Simulation summary

- RhHf (Pm-3m): r2SCAN meta-GGA shear modulus 25 GPa, E 72 GPa
- Al34GaGdN36 (P3m1): r2SCAN meta-GGA (remark: the magnetic order is undecided) highest magnetic moment on any atom 6.79 μ_B, saturation magnetization 0.11 T, energy change from FM to the most stable non-FM ordering 0.0 meV per magnetic atom
- Zr4Te9 (R-3m): r2SCAN+rVV10 calculated density 6.21 g/cc, signed distance to the hull of all other phases (positive above) 86 meV atom⁻¹, cohesive energy per atom 4.47 eV/atom, density of states at the Fermi level 0.32 per eV per atom
- Ir2CaAs2 (P3221): r2SCAN meta-GGA calculated density 9.58 g/cc, signed distance to the hull of all other phases (positive above) 59 meV atom⁻¹, cohesive energy per atom 5.08 eV/atom